Calculated properties

We ran r2SCAN on Ca on Ge's site in zinc-blende GeSi in F-43m (ordered model, charge -2, Ca relaxed off the site) and found that its distance from Ca to Si (the 3 nearest Si among the neighbors of Ca and of its starting site) is 2.82 Å and its distance from Ca to Si (the 4th nearest Si among the neighbors of Ca and of its starting site) is 2.89 Å.